Task: estimate the DFT-r2SCAN result for tetragonal CaRhH₂ [P4/mmm, tetragonal].
Answer: crystal density 5.26 g/cc, formation energy ΔEcp relative to the most competing phases 9 meV per atom, crystal binding energy relative to isolated atoms 3.67 eV per atom and DOS(EF) 0.21 per eV per atom

Q: What does r2SCAN+rVV10 give for bromide of Millon's base (Hg₂NBr)?
A: The crystal density is 7.67 g/cc, the formation energy ΔEcp relative to the most competing phases is 391 meV per atom and the crystal binding energy relative to isolated atoms is 1.81 eV per atom.

Q: What does DFT-r2SCAN give for cubic Ti₂NbIn [Fm3̄m, cubic]?
A: The crystal density is 6.97 g/cc, the formation energy ΔEcp relative to the most competing phases is 42 meV per atom, the crystal binding energy relative to isolated atoms is 4.71 eV per atom and the DOS(EF) is 0.83 per eV per atom.

Q: What does DFT-r2SCAN give for SrMgBiH [P-3m1]?
A: The crystal density is 5.23 g/cc, the formation energy ΔEcp relative to the most competing phases is 54 meV per atom and the crystal binding energy relative to isolated atoms is 2.71 eV per atom.

Task: estimate the r2SCAN+rVV10 result for monoclinic Br₂ClF [P2₁/m, monoclinic].
Answer: crystal density 3.52 g/cc, formation energy ΔEcp relative to the most competing phases 73 meV per atom and crystal binding energy relative to isolated atoms 1.61 eV per atom

Q: What does DFT-r2SCAN give for monoclinic Cs₂PoSeS [Cc, monoclinic]?
A: The crystal density is 5.05 g/cc, the formation energy ΔEcp relative to the most competing phases is 18 meV per atom and the crystal binding energy relative to isolated atoms is 2.80 eV per atom.

Task: estimate the DFT-r2SCAN result for tetragonal ScTi₃N₄ [I4/mmm, tetragonal].
Answer: crystal density 5.13 g/cc, formation energy ΔEcp relative to the most competing phases 25 meV per atom, crystal binding energy relative to isolated atoms 6.63 eV per atom and DOS(EF) 0.34 per eV per atom

Q: What does r2SCAN+rVV10 give for tetragonal GaPBr₄Cl₄ [I4̄, tetragonal]?
A: The crystal density is 2.98 g/cc and the crystal binding energy relative to isolated atoms is 2.63 eV per atom.

Q: What does rev-vdW-DF2 give for AlBrCl4 [P2/c]?
A: The crystal density is 2.65 g/cc.

Task: estimate the r2SCAN+rVV10 result for trigonal LaPaN₂Se [P3m1, trigonal].
Answer: crystal density 8.16 g/cc, formation energy ΔEcp relative to the most competing phases 31 meV per atom and crystal binding energy relative to isolated atoms 6.76 eV per atom

Task: estimate the DFT-r2SCAN result for Rb2ZnTiO4 [I-4].
Answer: crystal density 4.21 g/cc, formation energy ΔEcp relative to the most competing phases 8 meV per atom and crystal binding energy relative to isolated atoms 4.74 eV per atom

Task: estimate the r2SCAN+rVV10 result for cubic Ba₂PtTe [Fm3̄m, cubic].
Answer: crystal density 7.63 g/cc, formation energy ΔEcp relative to the most competing phases 201 meV per atom and crystal binding energy relative to isolated atoms 4.55 eV per atom

Q: What does DFT-r2SCAN give for Ca2CuZn [Amm2]?
A: The crystal density is 3.48 g/cc, the formation energy ΔEcp relative to the most competing phases is 4 meV per atom, the crystal binding energy relative to isolated atoms is 2.56 eV per atom and the DOS(EF) is 0.62 per eV per atom.

Experiment gives Ti2Rh (phase not stated) a density of 6.76 g/cm³.
Q: What does r2SCAN+rVV10 give for tetragonal Ti₂Rh [I4/mmm, tetragonal]?
A: The crystal density is 7.29 g/cc, the formation energy ΔEcp relative to the most competing phases is -48 meV per atom, the crystal binding energy relative to isolated atoms is 5.86 eV per atom and the DOS(EF) is 0.40 per eV per atom.

Q: What does r2SCAN+rVV10 give for Na2CaSnTe4 [I-42m]?
A: The crystal density is 4.76 g/cc, the formation energy ΔEcp relative to the most competing phases is 48 meV per atom and the crystal binding energy relative to isolated atoms is 3.19 eV per atom.

Measurements on BiVO4 (pucherite, Pbcn) find a density of 6.57 g/cm³.
Task: estimate the r2SCAN+rVV10 result for tetragonal scheelite BiVO₄.
Answer: crystal density 7.13 g/cc, formation energy ΔEcp relative to the most competing phases -74 meV per atom and crystal binding energy relative to isolated atoms 5.32 eV per atom

Q: What does r2SCAN+rVV10 give for RbAuI3 [C2/m]?
A: The crystal density is 5.54 g/cc, the formation energy ΔEcp relative to the most competing phases is -10 meV per atom and the crystal binding energy relative to isolated atoms is 2.55 eV per atom.

Task: estimate the DFT-r2SCAN result for La5Sn3 [I4/mcm].
Answer: crystal density 6.53 g/cc, formation energy ΔEcp relative to the most competing phases -10 meV per atom, crystal binding energy relative to isolated atoms 4.51 eV per atom and DOS(EF) 0.83 per eV per atom

Q: What does DFT-r2SCAN give for orthorhombic Ru₂Os₃AlB₄ [Pmmm, orthorhombic]?
A: The crystal density is 12.81 g/cc, the crystal binding energy relative to isolated atoms is 6.76 eV per atom and the DOS(EF) is 0.341 per eV per atom.

Q: What does r2SCAN+D3 give for orthorhombic Lu₂H₂SeI₂ [Imm2, orthorhombic]?
A: The crystal density is 7.63 g/cc and the formation energy ΔEcp relative to the most competing phases is 148 meV per atom.

Task: estimate the DFT-r2SCAN result for tetragonal K₂Zn(N₃)₄ [P4̄, tetragonal].
Answer: crystal density 1.58 g/cc, formation energy ΔEcp relative to the most competing phases 208 meV per atom and crystal binding energy relative to isolated atoms 3.95 eV per atom

Q: What does r2SCAN+rVV10 give for CaY2Te7 [Cmmm]?
A: The crystal density is 5.94 g/cc, the formation energy ΔEcp relative to the most competing phases is 73 meV per atom, the crystal binding energy relative to isolated atoms is 4.02 eV per atom and the DOS(EF) is 0.27 per eV per atom.

Task: estimate the DFT-r2SCAN result for triclinic CaZn(SeCN)₄ [P1, triclinic].
Answer: crystal density 2.56 g/cc and crystal binding energy relative to isolated atoms 4.60 eV per atom

Q: What does r2SCAN+rVV10 give for tetragonal LuTaC₂ [P4/mmm, tetragonal]?
A: The crystal density is 12.96 g/cc, the crystal binding energy relative to isolated atoms is 7.76 eV per atom and the DOS(EF) is 0.165 per eV per atom.